Relaxed structures from a DFT study of Mn on B's site in Al7BN8 (Cm)

They can include metastable forms and reference structures, such as a clean host or a free molecule. Learned potentials proposed many of the starting structures, and made any amorphous part.

A periodic cell (Al105B14MnN120, charge +1, atomic moments summing to 2.8 μB), relaxed in r2SCAN with forces of up to 0.12 eV/Å left:
240
Lattice="9.7746 -9.1373 5.2844 -9.7746 -9.1373 -5.2844 4.8652 -9.1373 -10.5552" pbc="T T T"
N -1.792 -19.93 -13.19
Al -4.865 -16.693 -13.16
N -1.794 -16.634 -13.173
Al 0.054 -22.882 -13.136
Al 0.055 -13.67 -13.136
N 0.82 -21.354 -12.281
Mn -2.294 -18.279 -12.327
N 0.56 -18.279 -12.282
N -4.242 -15.215 -12.273
N 0.819 -15.199 -12.279
Al -2.408 -15.113 -12.253
N 2.969 -21.329 -10.673
N 2.969 -15.223 -10.674
N -1.92 -12.173 -10.679
Al 4.866 -21.322 -10.553
Al -4.909 -15.224 -10.556
Al 4.866 -15.231 -10.553
Al -0.021 -12.175 -10.554
Al 4.862 -9.139 -10.553
N 3.12 -24.37 -10.53
Al 0.118 -21.336 -10.528
N -1.861 -18.267 -10.484
Al 0.05 -18.274 -10.498
N 3.094 -18.276 -10.537
N -1.764 -15.216 -10.531
Al 0.118 -15.214 -10.526
N 3.12 -12.182 -10.531
N 5.487 -25.909 -9.636
Al 2.478 -22.882 -9.64
N 5.486 -22.819 -9.632
N 0.613 -19.793 -9.623
Al 2.496 -19.779 -9.634
N 5.473 -19.821 -9.634
N 0.615 -16.757 -9.622
Al 2.496 -16.773 -9.634
N -4.284 -16.724 -9.634
Al -2.41 -16.664 -9.581
N 5.473 -16.732 -9.634
N -4.28 -13.732 -9.64
Al -2.399 -13.718 -9.635
N 0.598 -13.67 -9.629
Al 2.479 -13.67 -9.64
N 5.486 -13.734 -9.632
N 0.597 -10.682 -9.632
Al 2.471 -10.692 -9.649
N 5.487 -10.645 -9.638
Al 4.938 -22.838 -7.856
Al 4.943 -19.783 -7.851
Al 9.827 -19.802 -7.851
Al 4.943 -16.77 -7.851
Al 9.827 -16.751 -7.851
Al -4.821 -13.699 -7.863
Al 0.064 -13.715 -7.85
Al 4.938 -13.715 -7.855
Al -4.819 -10.675 -7.863
Al 4.911 -10.724 -7.877
Al 0.06 -10.648 -7.855
N 3.025 -22.969 -7.797
N 7.913 -22.655 -7.798
N 7.909 -19.91 -7.798
Al 0.071 -19.816 -7.841
N 3.027 -19.674 -7.793
N 3.028 -16.878 -7.792
Al 0.071 -16.735 -7.84
N -1.849 -16.614 -7.769
N 7.909 -16.644 -7.798
N 7.912 -13.902 -7.798
N -1.853 -13.831 -7.794
N 3.025 -13.583 -7.796
N -6.736 -10.79 -7.803
N 3.016 -10.792 -7.801
N -1.856 -10.535 -7.799
N 3.016 -7.487 -7.801
N 0.652 -21.328 -6.985
Al 2.491 -21.322 -6.975
N 5.695 -21.312 -7.01
B 7.329 -21.291 -7
N 10.42 -21.308 -6.983
N 0.812 -18.276 -7.01
B 2.445 -18.276 -6.99
N 5.53 -18.277 -6.987
Al 7.369 -18.277 -6.974
N 10.582 -18.276 -7.005
B 7.33 -15.26 -7.001
N -4.069 -15.23 -7.014
B -2.437 -15.224 -6.98
N 0.652 -15.224 -6.984
Al 2.492 -15.23 -6.974
N 5.695 -15.241 -7.011
N 10.42 -15.245 -6.983
Al 7.368 -12.302 -6.976
B -7.319 -12.202 -7.017
N -4.23 -12.188 -7.004
Al -2.39 -12.183 -6.983
N 0.811 -12.182 -7.01
B 2.435 -12.189 -6.994
N 5.532 -12.201 -6.989
N -4.071 -9.138 -7.021
B -2.438 -9.138 -7.004
N 0.65 -9.139 -6.991
Al 2.487 -9.139 -6.981
N 5.588 -9.14 -7.021
N 2.97 -18.276 -5.396
N 12.741 -18.276 -5.387
N -1.912 -15.228 -5.39
N 7.855 -15.241 -5.394
N -6.787 -12.216 -5.439
N 2.969 -12.18 -5.398
N -1.907 -9.138 -5.405
N 2.968 -6.097 -5.399
N 3.13 -21.324 -5.252
Al 5.006 -21.317 -5.252
Al 4.87 -18.276 -5.272
N 8.01 -18.276 -5.25
Al 9.883 -18.276 -5.25
Al -0.012 -15.229 -5.27
N 3.131 -15.228 -5.251
Al 5.007 -15.234 -5.253
Al 9.753 -15.239 -5.27
Al -4.887 -12.198 -5.292
N -1.753 -12.191 -5.257
Al 0.121 -12.188 -5.255
Al 4.866 -12.19 -5.272
N 8.01 -12.194 -5.252
Al -4.752 -9.14 -5.266
Al -0.011 -9.139 -5.278
Al 0.121 -6.09 -5.255
Al 0.124 -18.276 -5.249
N -6.639 -9.14 -5.246
N 3.111 -9.139 -5.249
Al 4.971 -9.137 -5.213
N 0.609 -19.825 -4.354
Al 2.49 -19.832 -4.364
N 5.49 -19.771 -4.354
Al 7.37 -19.761 -4.359
Al -2.393 -16.786 -4.359
N 5.49 -16.78 -4.354
Al 7.37 -16.79 -4.359
N 0.609 -16.727 -4.354
Al 2.49 -16.72 -4.364
Al 12.245 -16.722 -4.365
N -4.278 -13.686 -4.357
Al -2.394 -13.676 -4.362
N 0.609 -13.732 -4.355
Al 2.488 -13.738 -4.368
N 5.495 -13.681 -4.356
Al 7.375 -13.694 -4.353
Al -7.28 -10.686 -4.443
N -4.256 -10.693 -4.385
Al -2.378 -10.694 -4.383
N 5.492 -10.689 -4.351
N 0.596 -10.637 -4.353
Al 2.475 -10.633 -4.36
Al -7.281 -7.599 -4.44
N -4.259 -7.585 -4.382
Al -2.379 -7.583 -4.383
N 0.596 -7.641 -4.353
Al 2.474 -7.644 -4.36
N 0.608 -4.546 -4.356
Al 2.487 -4.539 -4.368
N 10.371 -16.731 -4.348
N 10.372 -13.743 -4.346
Al 7.365 -10.745 -4.301
Al 0.075 -16.766 -2.577
Al 9.835 -16.767 -2.571
Al 4.956 -16.739 -2.579
Al 0.073 -13.695 -2.58
Al 4.954 -13.716 -2.579
Al 9.838 -13.699 -2.567
Al -4.743 -10.721 -2.61
Al 0.059 -10.671 -2.575
Al 4.947 -10.651 -2.566
Al -4.739 -7.56 -2.606
Al 0.058 -7.608 -2.575
Al 4.946 -7.625 -2.566
Al 0.072 -4.583 -2.58
N -1.842 -16.881 -2.517
N 7.919 -16.879 -2.515
N 3.038 -16.625 -2.518
N 3.036 -13.824 -2.528
N -1.843 -13.585 -2.518
N 7.921 -13.582 -2.511
N -1.869 -10.785 -2.521
N 7.925 -10.797 -2.489
N 3.033 -10.534 -2.523
N 3.032 -7.744 -2.523
N -1.871 -7.493 -2.521
N -1.843 -4.692 -2.518
N 3.036 -4.455 -2.53
N 0.665 -18.276 -1.709
Al 2.506 -18.276 -1.707
Al -2.381 -15.236 -1.702
N 0.824 -15.227 -1.738
B 2.455 -15.216 -1.733
N 5.545 -15.226 -1.719
Al 7.384 -15.231 -1.699
N 10.585 -15.233 -1.727
B 12.21 -15.226 -1.709
B -2.423 -12.207 -1.71
N 0.654 -12.181 -1.715
Al 2.495 -12.18 -1.706
N 5.705 -12.184 -1.73
B 7.336 -12.191 -1.697
Al -2.409 -9.14 -1.707
N 0.811 -9.139 -1.736
B 2.446 -9.139 -1.717
N 5.542 -9.138 -1.712
Al 7.384 -9.138 -1.684
B -2.423 -6.07 -1.709
N 0.653 -6.097 -1.716
Al 2.494 -6.098 -1.706
N 0.823 -3.052 -1.739
Al -2.381 -3.041 -1.702
N 2.988 -15.202 -0.148
N 7.862 -12.185 -0.107
N 2.978 -9.139 -0.125
Al 0.127 -15.221 0.015
Al 4.888 -15.218 -0.007
N 8.021 -15.223 0.027
N 3.136 -12.172 0.018
Al 5.013 -12.179 0.027
Al 9.763 -12.185 0.014
Al 0.119 -9.139 0.02
Al 4.878 -9.139 0.006
N 8.021 -9.139 0.036
N 3.135 -6.107 0.018
Al 5.013 -6.099 0.027
Al 0.127 -3.057 0.014
Al 2.501 -13.657 0.91
N 5.497 -13.729 0.927
Al 7.381 -13.738 0.922
Al 2.492 -10.686 0.913
N 5.5 -10.633 0.926
Al 7.381 -10.628 0.925
Al 2.492 -7.593 0.913
N 5.5 -7.644 0.926
Al 2.501 -4.622 0.908
Al 9.849 -10.65 2.708
N 7.933 -10.534 2.767
B 7.346 -9.139 3.566

A periodic cell (Al42B5MnN48, charge +2, net moment 2 μB), relaxed in HSE06 with forces of up to 0.17 eV/Å left:
96
Lattice="9.7657 0 0.0055 4.8829 -9.1373 0.0027 -0.0177 0 -10.5579" pbc="T T T"
Al 4.999 -6.08 -10.546
N 12.896 -6.095 -10.535
Al 9.883 -3.058 -10.543
N 8.013 -3.043 -10.537
N 3.124 -0.001 -10.532
Al 5.008 0 -10.545
Al 7.348 -7.615 -9.738
Al 12.25 -7.585 -9.672
Al 2.481 -4.618 -9.653
N 5.486 -1.552 -9.652
Al 7.366 -1.554 -9.675
Al 2.465 -1.523 -9.74
N 5.482 -7.637 -9.635
N 10.37 -7.585 -9.649
N 10.367 -4.595 -9.626
N 5.485 -4.543 -9.629
Al 7.364 -4.521 -9.65
N 10.365 -1.5 -9.632
N 7.961 -7.634 -7.857
Al 9.935 -7.585 -7.873
Al 4.887 -7.544 -7.893
Al 4.946 -4.583 -7.861
Al 9.829 -4.556 -7.858
Al 5.052 -1.553 -7.876
Al 9.769 -1.593 -7.889
N 3.079 -1.505 -7.859
N 12.761 -7.489 -7.797
N 3.031 -4.728 -7.798
N 7.914 -4.411 -7.794
N 7.875 -1.649 -7.8
N 5.534 -6.097 -6.992
N 10.592 -6.074 -6.999
B 12.215 -6.086 -6.983
Al 7.359 -5.997 -6.955
Al 2.476 -3.14 -6.958
N 5.708 -3.064 -7.002
B 7.332 -3.05 -6.985
N 10.417 -3.041 -6.989
N 0.731 0 -7.013
Mn 2.535 0 -7.012
N 5.49 0.001 -6.989
Al 7.363 0 -6.977
N 12.741 -6.095 -5.404
N 7.857 -3.043 -5.408
Al 4.869 -6.088 -5.27
N 8.015 -6.091 -5.253
Al 9.752 -3.05 -5.267
N 3.132 -3.047 -5.255
N 3.017 -0.001 -5.279
N 7.988 0 -5.251
Al 9.898 -6.081 -5.243
Al 5.015 -3.057 -5.246
Al 0.075 0 -5.185
Al 4.967 0 -5.224
N 5.497 -4.601 -4.355
Al 7.377 -4.589 -4.353
Al 2.495 -4.549 -4.355
N 10.38 -4.537 -4.352
N 5.493 -7.588 -4.348
N 10.381 -7.624 -4.341
Al 12.261 -7.635 -4.346
Al 7.358 -7.512 -4.287
Al 2.474 -1.626 -4.29
N 5.498 -1.513 -4.344
Al 7.379 -1.503 -4.348
N 10.375 -1.549 -4.346
Al 4.95 -7.622 -2.559
Al 9.851 -7.597 -2.558
Al 4.96 -4.559 -2.575
Al 9.842 -4.578 -2.573
Al 4.968 -1.541 -2.561
Al 9.833 -1.516 -2.556
N 12.803 -7.747 -2.511
N 7.929 -7.475 -2.491
N 7.923 -4.701 -2.517
N 3.04 -4.437 -2.52
N 3.046 -1.663 -2.495
N 7.922 -1.392 -2.513
N 5.72 -6.089 -1.736
B 7.343 -6.071 -1.716
N 10.435 -6.084 -1.711
Al 12.272 -6.089 -1.7
B 2.46 -3.067 -1.719
N 5.553 -3.053 -1.714
Al 7.389 -3.049 -1.702
N 10.602 -3.047 -1.732
N 0.668 0 -1.715
Al 2.504 0 -1.708
N 5.714 0.001 -1.738
B 7.34 -0.001 -1.724
N 7.868 -6.069 -0.134
N 2.986 -3.07 -0.137
N 7.865 -0.001 -0.13
Al 9.77 -6.08 -0.006
Al 4.887 -3.058 -0.008
Al 9.758 0 -0.003

A periodic cell (Al42B5MnN48, charge +1, net moment 3 μB), relaxed in HSE06 with forces of up to 0.12 eV/Å left:
96
Lattice="9.7657 0 0.0055 4.8829 -9.1373 0.0027 -0.0177 0 -10.5579" pbc="T T T"
Al 5.002 -6.084 -10.541
N 12.896 -6.099 -10.536
Al 9.884 -3.057 -10.541
N 8.013 -3.044 -10.537
N 3.118 -0.003 -10.513
Al 5.004 -0.002 -10.538
Al 7.359 -7.601 -9.705
N 10.375 -7.586 -9.65
Al 12.252 -7.588 -9.664
Al 2.476 -1.553 -9.718
N 5.501 -1.553 -9.661
Al 7.373 -1.552 -9.667
N 5.484 -7.636 -9.632
Al 2.484 -4.622 -9.649
N 10.367 -4.596 -9.625
N 5.482 -4.542 -9.629
Al 7.364 -4.519 -9.642
N 10.365 -1.506 -9.636
Al 4.894 -7.562 -7.877
Al 9.899 -7.57 -7.874
N 7.976 -7.52 -7.871
Al 4.941 -4.586 -7.857
Al 9.826 -4.556 -7.853
N 3.093 -1.65 -7.92
Al 5.008 -1.582 -7.891
Al 9.784 -1.581 -7.878
N 12.756 -7.502 -7.795
N 3.028 -4.763 -7.795
N 7.912 -4.387 -7.791
N 7.879 -1.646 -7.799
N 5.534 -6.094 -6.989
N 10.596 -6.076 -6.996
B 12.216 -6.094 -6.989
Al 7.367 -5.987 -6.963
Al 2.485 -3.155 -6.983
N 5.716 -3.068 -7.002
B 7.336 -3.046 -6.993
N 10.417 -3.049 -6.988
N 0.696 -0.005 -7.02
Mn 2.573 -0.013 -7.038
N 5.451 -0.009 -6.999
Al 7.342 -0.007 -6.98
N 12.744 -6.094 -5.4
N 7.862 -3.037 -5.401
Al 4.872 -6.087 -5.271
N 3.129 -3.044 -5.261
Al 5.012 -3.05 -5.253
Al 9.758 -3.045 -5.27
Al 4.961 -9.133 -5.208
N 7.908 -9.112 -5.208
Al 9.823 -9.13 -5.215
N 12.86 -9.135 -5.25
N 8.012 -6.078 -5.246
Al 9.894 -6.08 -5.245
N 5.496 -4.594 -4.355
Al 7.377 -4.583 -4.354
Al 2.495 -4.543 -4.362
N 10.38 -4.535 -4.351
Al 7.378 -1.498 -4.35
N 5.487 -7.585 -4.347
N 10.387 -7.618 -4.338
Al 12.262 -7.633 -4.348
Al 7.364 -7.52 -4.291
Al 2.482 -1.6 -4.303
N 5.499 -1.51 -4.343
N 10.373 -1.543 -4.347
Al 4.953 -7.623 -2.561
Al 9.848 -7.594 -2.559
Al 4.959 -4.558 -2.578
Al 9.843 -4.577 -2.575
Al 4.964 -1.539 -2.563
Al 9.839 -1.512 -2.56
N 12.805 -7.747 -2.509
N 7.927 -7.466 -2.482
N 7.924 -4.693 -2.517
N 3.041 -4.443 -2.527
N 3.044 -1.664 -2.492
N 7.924 -1.389 -2.512
N 5.554 -9.135 -1.71
Al 7.391 -9.135 -1.692
N 10.595 -9.135 -1.733
N 5.717 -6.087 -1.735
B 7.346 -6.072 -1.712
N 10.435 -6.082 -1.71
Al 12.272 -6.09 -1.7
B 2.463 -3.07 -1.72
N 5.553 -3.052 -1.716
Al 7.389 -3.046 -1.7
N 10.599 -3.048 -1.735
B 7.343 0.001 -1.72
N 2.985 -3.083 -0.158
N 7.867 -6.062 -0.139
N 7.872 0 -0.131
Al 9.768 -6.082 -0.002
Al 4.886 -3.056 -0.008
Al 0.002 -0.002 -0.002

A periodic cell (Al42B5MnN48, net moment 4 μB), relaxed in HSE06 with forces of up to 0.12 eV/Å left:
96
Lattice="9.7657 0 0.0055 4.8829 -9.1373 0.0027 -0.0177 0 -10.5579" pbc="T T T"
Al 5 -6.081 -10.538
N 12.894 -6.094 -10.536
Al 9.882 -3.057 -10.538
N 8.011 -3.045 -10.539
N 3.12 0 -10.527
Al 5.003 -0.001 -10.541
Al 7.367 -7.59 -9.708
N 10.394 -7.588 -9.668
Al 12.259 -7.588 -9.661
N 5.511 -1.551 -9.672
Al 2.484 -1.549 -9.715
Al 7.377 -1.55 -9.666
N 5.48 -7.633 -9.639
Al 2.482 -4.618 -9.641
N 10.364 -4.597 -9.624
N 5.482 -4.539 -9.626
Al 7.366 -4.52 -9.636
N 10.364 -1.506 -9.637
N 8.002 -7.435 -7.967
N 3.117 -1.702 -7.973
Al 4.9 -7.575 -7.872
Al 9.876 -7.56 -7.896
Al 4.94 -4.587 -7.851
Al 4.993 -1.579 -7.899
Al 9.781 -1.564 -7.872
N 12.756 -7.5 -7.795
N 3.026 -4.77 -7.789
Al 9.822 -4.553 -7.848
N 7.908 -4.367 -7.784
N 7.871 -1.637 -7.8
N 5.534 -6.095 -6.991
N 10.595 -6.074 -6.997
B 12.213 -6.095 -6.998
Al 7.375 -5.999 -6.986
Al 2.491 -3.138 -6.99
N 5.714 -3.063 -7.001
B 7.33 -3.039 -7.001
N 10.416 -3.043 -6.99
N 0.652 -0.002 -7.014
Mn 2.569 -0.001 -7.024
N 5.418 -0.002 -6.989
Al 7.321 0 -6.974
N 12.748 -6.1 -5.4
N 7.865 -3.039 -5.4
Al 4.878 -6.09 -5.273
N 8.009 -6.094 -5.253
N 3.125 -3.046 -5.257
Al 5.007 -3.048 -5.252
Al 9.761 -3.047 -5.272
Al 9.891 -6.09 -5.248
Al 0.079 -0.001 -5.219
Al 4.902 -0.001 -5.189
N 7.97 0.001 -5.248
N 7.917 -9.135 -5.063
N 5.5 -4.594 -4.359
Al 7.381 -4.592 -4.366
Al 2.499 -4.548 -4.368
N 10.383 -4.541 -4.357
N 5.482 -7.587 -4.346
N 10.396 -7.616 -4.334
Al 12.264 -7.636 -4.345
Al 7.37 -7.544 -4.277
Al 2.487 -1.592 -4.284
N 10.365 -1.552 -4.343
N 5.514 -1.523 -4.337
Al 7.382 -1.501 -4.349
Al 4.96 -7.623 -2.565
Al 9.846 -7.592 -2.561
Al 4.963 -4.561 -2.583
Al 9.846 -4.579 -2.58
Al 4.962 -1.545 -2.565
Al 9.841 -1.515 -2.561
N 12.811 -7.748 -2.502
N 7.928 -7.444 -2.463
N 7.929 -4.686 -2.528
N 3.046 -4.451 -2.531
N 3.042 -1.692 -2.47
N 7.927 -1.389 -2.506
N 5.711 -6.085 -1.731
B 7.352 -6.072 -1.709
N 10.436 -6.081 -1.707
Al 12.272 -6.09 -1.702
B 2.469 -3.066 -1.713
N 5.553 -3.056 -1.712
N 10.594 -3.053 -1.731
Al 7.39 -3.047 -1.705
N 0.676 0 -1.717
Al 2.516 0 -1.704
N 5.713 -0.001 -1.739
B 7.349 0.001 -1.72
N 7.863 -6.049 -0.157
N 2.98 -3.09 -0.163
N 7.882 0.001 -0.133
Al 9.765 -6.085 0
Al 4.881 -3.054 -0.005
Al 0.014 -0.001 -0.003

A periodic cell (Al42B5MnN48, charge -1, net moment 5 μB), relaxed in HSE06:
96
Lattice="9.7657 0 0.0055 4.8829 -9.1373 0.0027 -0.0177 0 -10.5579" pbc="T T T"
Al 0.005 0 -10.552
Al 5.004 -6.081 -10.539
N 12.898 -6.087 -10.535
N 8.015 -3.051 -10.538
Al 9.888 -3.057 -10.536
N 3.119 0 -10.526
Al 5.003 0 -10.542
Al 7.374 -7.585 -9.694
N 10.405 -7.591 -9.679
Al 12.261 -7.584 -9.665
Al 2.491 -1.553 -9.698
Al 7.378 -1.553 -9.668
N 5.522 -1.547 -9.682
N 5.481 -7.627 -9.636
Al 2.483 -4.611 -9.636
N 10.363 -4.6 -9.622
N 5.481 -4.538 -9.625
Al 7.367 -4.526 -9.633
N 10.365 -1.51 -9.633
N 8.053 -7.381 -8
N 3.17 -1.757 -8.004
Al 4.87 -7.584 -7.864
Al 9.89 -7.568 -7.892
Al 5.007 -1.571 -7.895
Al 9.754 -1.554 -7.862
N 12.729 -7.471 -7.806
N 3.023 -4.772 -7.787
Al 4.936 -4.583 -7.847
Al 9.819 -4.556 -7.844
N 7.905 -4.366 -7.784
N 7.847 -1.666 -7.809
N 5.535 -6.095 -6.997
N 10.601 -6.068 -6.994
B 12.209 -6.093 -7.01
Al 7.382 -6.011 -6.997
Al 2.499 -3.127 -7
N 5.719 -3.07 -6.997
B 7.326 -3.045 -7.013
N 10.418 -3.042 -6.995
N 0.454 0 -7.021
Mn 2.536 -0.001 -7.029
N 5.482 -0.001 -6.99
Al 7.374 0 -6.97
N 12.755 -6.099 -5.393
N 7.872 -3.039 -5.396
Al 4.883 -6.099 -5.278
N 8.005 -6.092 -5.252
Al 9.888 -6.09 -5.253
N 3.122 -3.046 -5.255
Al 5.005 -3.048 -5.256
Al 9.766 -3.039 -5.275
Al 0.049 0 -5.237
Al 4.916 -0.001 -5.201
N 7.941 0 -5.211
N 3.083 0 -5.007
N 5.499 -4.598 -4.36
Al 7.381 -4.59 -4.372
Al 2.499 -4.548 -4.374
N 10.382 -4.54 -4.357
N 5.481 -7.593 -4.343
Al 7.376 -7.561 -4.286
N 10.4 -7.604 -4.328
Al 12.26 -7.629 -4.338
Al 2.493 -1.577 -4.289
N 5.518 -1.534 -4.332
Al 7.377 -1.509 -4.341
N 10.365 -1.545 -4.341
Al 4.959 -7.624 -2.565
Al 9.84 -7.59 -2.565
Al 4.961 -4.562 -2.584
Al 9.844 -4.576 -2.582
Al 4.957 -1.548 -2.568
Al 9.843 -1.514 -2.562
N 12.809 -7.748 -2.494
N 7.921 -7.437 -2.461
N 7.927 -4.681 -2.533
N 3.045 -4.457 -2.536
N 3.038 -1.701 -2.464
N 7.928 -1.39 -2.497
N 5.711 -6.084 -1.735
B 7.357 -6.075 -1.708
N 10.436 -6.078 -1.709
Al 12.275 -6.089 -1.697
B 2.474 -3.063 -1.711
N 5.554 -3.059 -1.712
N 10.594 -3.054 -1.732
Al 7.391 -3.048 -1.7
N 0.677 0 -1.715
Al 2.517 0 -1.704
N 5.71 0 -1.743
B 7.351 0 -1.716
N 7.862 -6.048 -0.166
N 2.98 -3.091 -0.17
N 7.891 0 -0.131
Al 9.763 -6.09 0.003
Al 4.88 -3.049 0

A periodic cell (Al42B5MnN48, charge -2, net moment 4 μB), relaxed in HSE06 with forces of up to 0.18 eV/Å left:
96
Lattice="9.7657 0 0.0055 4.8829 -9.1373 0.0027 -0.0177 0 -10.5579" pbc="T T T"
Al 4.877 -3.042 -10.551
Al 4.999 -6.086 -10.532
Al 9.759 -6.097 -10.549
N 12.894 -6.123 -10.519
Al 9.882 -3.052 -10.53
N 8.011 -3.015 -10.522
N 3.132 0 -10.525
Al 5.026 -0.001 -10.547
Al 9.734 -0.001 -10.53
Al 7.382 -7.585 -9.691
N 10.422 -7.594 -9.678
Al 2.501 -1.554 -9.694
N 5.54 -1.544 -9.682
Al 12.298 -7.676 -9.617
N 5.495 -7.623 -9.638
Al 2.488 -4.631 -9.632
N 10.365 -4.599 -9.623
N 5.483 -4.539 -9.625
Al 7.371 -4.506 -9.629
Al 7.416 -1.461 -9.621
N 10.379 -1.515 -9.636
N 8.063 -7.395 -7.994
N 3.184 -1.744 -7.998
Al 4.838 -7.594 -7.875
Al 9.909 -7.567 -7.893
Al 5.029 -1.573 -7.896
Al 9.722 -1.542 -7.873
N 3.021 -4.737 -7.784
Al 4.932 -4.592 -7.845
Al 9.816 -4.547 -7.842
N 7.905 -4.4 -7.78
N 12.717 -7.359 -7.734
N 7.834 -1.776 -7.737
Al 7.4 0.001 -7.066
N 5.531 -6.107 -6.997
B 12.209 -6.057 -6.995
Al 7.377 -6.029 -6.996
N 10.588 -6.047 -6.985
Al 2.495 -3.107 -6.999
N 5.707 -3.092 -6.988
B 7.327 -3.079 -6.996
N 10.415 -3.029 -6.995
N 0.45 0.001 -7.017
Mn 2.527 -0.003 -7.026
N 5.49 -0.001 -6.998
N 12.754 -6.069 -5.367
N 7.872 -3.068 -5.371
Al 4.879 -6.1 -5.277
Al 9.88 -6.081 -5.251
Al 4.997 -3.058 -5.254
Al 9.763 -3.038 -5.275
N 7.93 0 -5.257
N 7.998 -6.097 -5.245
N 3.116 -3.041 -5.248
Al 0.035 0 -5.24
Al 4.927 -0.001 -5.215
N 3.09 0 -5.004
Al 12.257 -7.627 -4.374
Al 7.376 -4.599 -4.355
Al 2.493 -4.539 -4.357
Al 7.375 -1.511 -4.377
N 5.483 -7.596 -4.346
Al 7.373 -7.565 -4.283
N 10.395 -7.6 -4.341
N 5.494 -4.602 -4.348
N 10.377 -4.535 -4.346
Al 2.49 -1.574 -4.286
N 5.514 -1.539 -4.344
N 10.366 -1.541 -4.344
Al 4.956 -7.628 -2.568
Al 9.838 -7.591 -2.576
Al 4.958 -4.563 -2.574
Al 9.841 -4.576 -2.571
Al 4.956 -1.548 -2.579
Al 9.839 -1.51 -2.565
N 12.808 -7.734 -2.544
N 7.92 -7.436 -2.458
N 7.925 -4.68 -2.516
N 3.043 -4.457 -2.518
N 3.037 -1.701 -2.461
N 7.927 -1.403 -2.547
N 5.694 0 -1.772
B 7.354 0.001 -1.774
N 5.707 -6.085 -1.729
B 7.358 -6.071 -1.701
N 10.436 -6.083 -1.709
Al 12.276 -6.109 -1.688
B 2.476 -3.066 -1.704
N 5.554 -3.054 -1.712
N 10.591 -3.053 -1.726
Al 7.394 -3.028 -1.69
N 0.676 0 -1.708
Al 2.514 0 -1.695
N 7.873 0 -0.287
N 7.87 -6.041 -0.162
N 2.989 -3.097 -0.165

A periodic cell (Al42B5MnN48, charge +4), relaxed in HSE06:
96
Lattice="9.7657 0 0.0055 4.8829 -9.1373 0.0027 -0.0177 0 -10.5579" pbc="T T T"
N 12.896 -6.098 -10.535
N 8.015 -3.04 -10.537
N 3.126 0 -10.534
Al 5.008 0 -10.549
Al 7.335 -7.614 -9.788
Al 2.454 -1.523 -9.788
Al 12.239 -7.586 -9.69
Al 2.48 -4.621 -9.656
Al 7.362 -4.518 -9.653
Al 7.356 -1.552 -9.692
N 5.484 -7.641 -9.634
N 10.35 -7.584 -9.642
N 10.368 -4.593 -9.625
N 5.485 -4.544 -9.628
N 5.467 -1.552 -9.645
N 10.368 -1.496 -9.632
Al 10.007 -7.589 -7.861
Al 4.852 -7.492 -7.927
Al 4.949 -4.574 -7.868
Al 9.832 -4.563 -7.865
Al 9.735 -1.646 -7.925
Al 5.122 -1.547 -7.865
N 7.917 -7.723 -7.808
N 12.751 -7.486 -7.803
N 3.037 -4.73 -7.798
N 7.92 -4.409 -7.795
N 7.868 -1.653 -7.807
N 3.036 -1.416 -7.811
N 5.538 -6.102 -6.993
N 10.591 -6.064 -6.991
B 12.218 -6.081 -6.974
N 5.708 -3.07 -6.995
B 7.336 -3.058 -6.976
N 10.423 -3.034 -6.99
N 0.814 -0.002 -7.02
Mn 2.508 0 -7.008
N 5.53 0 -6.987
Al 7.393 -0.001 -6.98
Al 7.351 -5.959 -6.934
Al 2.47 -3.179 -6.937
N 12.736 -6.095 -5.408
N 7.853 -3.044 -5.41
N 2.985 -0.003 -5.379
Al 4.862 -6.087 -5.269
N 8.02 -6.092 -5.253
Al 9.745 -3.05 -5.265
N 3.138 -3.046 -5.256
Al 9.902 -6.075 -5.237
Al 5.02 -3.062 -5.241
Al 5.015 0 -5.236
N 7.989 -0.001 -5.248
Al 0.054 -0.001 -5.134
N 5.506 -7.591 -4.354
N 5.499 -4.608 -4.358
N 10.382 -4.529 -4.354
N 10.37 -7.626 -4.346
Al 12.257 -7.63 -4.34
Al 7.354 -7.467 -4.251
Al 2.495 -4.558 -4.343
Al 7.377 -4.58 -4.341
Al 2.471 -1.672 -4.254
N 5.487 -1.511 -4.348
Al 7.375 -1.509 -4.342
N 10.388 -1.546 -4.35
Al 9.855 -7.599 -2.553
Al 4.959 -4.555 -2.576
Al 9.842 -4.582 -2.572
Al 4.972 -1.539 -2.555
N 12.805 -7.747 -2.516
Al 4.947 -7.62 -2.549
N 7.935 -7.48 -2.484
N 7.921 -4.707 -2.513
N 3.04 -4.434 -2.516
N 3.051 -1.66 -2.485
Al 9.831 -1.518 -2.546
N 7.923 -1.393 -2.518
N 10.6 -9.136 -1.735
N 5.721 -6.087 -1.739
B 7.338 -6.058 -1.718
N 10.435 -6.085 -1.71
Al 12.27 -6.089 -1.7
B 2.456 -3.079 -1.719
N 5.553 -3.052 -1.712
Al 7.387 -3.049 -1.703
N 10.605 -3.048 -1.735
N 0.667 0 -1.712
Al 2.503 -0.001 -1.717
B 7.338 0 -1.732
N 7.867 -6.063 -0.133
N 2.984 -3.076 -0.135
N 7.856 0 -0.135
Al 5.015 -6.07 0.003
Al 9.767 -6.074 -0.007
Al 4.884 -3.064 -0.01
Al 9.899 -3.068 0.006
Al 9.744 0 -0.009
